DFT results

Calculations on a B_C center in hexagonal BaZnCO3F2 in P6_3/m, no. 176 (25% B doping) with GW (G0W0@r2SCAN) yield a calculated maximum gap around the Fermi energy of 4.868 eV and a calculated energy separation between the highest filled and lowest empty states of 1.999 eV.
Calculations on a neutral V_N center (site 4 of 6) in trigonal W2MoAl3N6 in P3m1, no. 156 (supercell of 48 atoms) with DFT (r2SCAN) (remark: doubtful) yield a net μ_spin per cell of 2.897 μB.